[DFT-r2SCAN] CaCrF5 [C2/c], In substituting for Ca, 1 in 4: net spin moment of the cell = 13 μB, largest spin moment on one atom = 2.771 μB
[PBEsol+SOC] Tl3FeCl5 [Fmmm, no. 69], Mn_Tl defect (9-fold site), site fraction 1/12: net spin moment of the cell = 19.99 μB, largest spin moment on one atom = 4.258 μB, largest orbital moment on one atom, in size = 0.181 μB
[PBEsol+U] Cd3Zn5Se4Te4 [R3m], Br substituting for Se (site 2 of 4), 25% Br (remark: doubtful): net spin moment of the cell = 0.134 μB, largest spin moment on one atom = 0.029 μB
[DFT-r2SCAN] LaZn3N3 [P63/mmc, no. 194], Al_Zn defect (4-fold site), site fraction 1/18 (remark: doubtful): net spin moment of the cell = 0.250 μB, largest spin moment on one atom = 0.034 μB
[DFT-r2SCAN] SrCaNI [P-6m2, no. 187], neutral V_N defect, 32 atoms per supercell: net spin moment of the cell = 1 μB, largest spin moment on one atom = 0.069 μB
[vdW-DF] Ga5AlN6 [C222, no. 21], neutral N_i defect, 24 atoms per supercell: net spin moment of the cell = 1 μB, largest spin moment on one atom = 0.529 μB
[DFT-PBEsol] LaZrSbO6 [P312, no. 149], N_O defect, N doping level: 16.7%: net spin moment of the cell = 1 μB, largest spin moment on one atom = 0.672 μB
[BEEF-vdW] CsCaP [P4/nmm, no. 129], neutral P_i defect, 48 atoms per supercell: net spin moment of the cell = 1 μB, largest spin moment on one atom = 0.172 μB
[DFT-PBEsol] Cs2La2SSe3 [P3m1, no. 156], As_Se defect (site 2 of 3), As doping level: 16.7%: net spin moment of the cell = 0.930 μB, largest spin moment on one atom = 0.570 μB
[DFT-r2SCAN] C3A [I4/mmm, no. 139], P_O defect (next to 1 Al), site fraction 1/30: net spin moment of the cell = 1 μB, largest spin moment on one atom = 0.398 μB
[DFT-r2SCAN] moissanite-6H (carborundum), Mo_Si defect (site 1 of 3), Mo doping level: 4.17%: net spin moment of the cell = 2 μB
[DFT-r2SCAN] Ba2Ag2SeTeF2 [P4mm, no. 99], Sb_Te defect, site fraction 1/4 (remark: doubtful): net spin moment of the cell = 0.333 μB, largest spin moment on one atom = 0.090 μB